Simulation summary

compound & space group & system & functional & result & lab value \\
\hline
tetragonal EuH2 & P42/mnm, tetragonal & - & r2SCAN meta-GGA & maximum local spin moment 6.485 Bohr magnetons & - \\
Nb4AsP3 & C2 & - & PET-MAD-S 1.6 (machine-learned potential) & V/N 16.4 A^3/atom & - \\
MoO3 & Cmcm & +3% biaxial strain in the (010) plane, other dimensions held & DFT-LDA & computed electronic band gap 0.00 eV & unstrained MoO3 (α, orthorhombic): band gap = 3.0 eV (bulk, approximate value) \\
trigonal Si3Ge2Sn & P3m1, trigonal & biaxial ε∥ = +1%, (0001) plane & WC & V/N 23.4 A^3/atom & - \\